DFT results

formula	symmetry	functional	result
LiRuAs	P-62m	DFT (PBEsol)	elastic modulus C33 107.4 GPa; elastic modulus C44 65.40 GPa; polycrystalline Poisson's ratio ν (Hill average) 0.318; longitudinal acoustic velocity (polycrystalline average) 5.182 km/s; shear sound speed (polycrystalline) 2.679 km/s; Debye temperature Θ_D from the average sound velocity 371.7 K
intermetallic CuNi₄Al₅	P4/mmm	DFT (PBEsol)	elastic modulus C33 214.3 GPa; elastic modulus C44 126.5 GPa; polycrystalline Poisson's ratio ν (Hill average) 0.304
V₄CP₂N	P3̄m1	DFT (PBEsol)	elastic modulus C33 391.0 GPa; elastic modulus C44 207.0 GPa; polycrystalline Poisson's ratio ν (Hill average) 0.255; longitudinal acoustic velocity (polycrystalline average) 8.799 km/s; shear sound speed (polycrystalline) 5.046 km/s; Debye temperature Θ_D from the average sound velocity 756.8 K
beryllium silver titanium sulfide (BeAg₂TiS₄)	I4̄2m	DFT-LDA	elastic modulus C33 101.3 GPa; elastic modulus C44 10.96 GPa; polycrystalline Poisson's ratio ν (Hill average) 0.423; longitudinal acoustic velocity (polycrystalline average) 4.844 km/s; shear sound speed (polycrystalline) 1.768 km/s; Debye temperature Θ_D from the average sound velocity 224.4 K